crystal & symmetry & method & E$_f$ [eV per atom] \\
\hline
Ba3YSn2O9 & P-3m1 & r2SCAN & -2.66 \\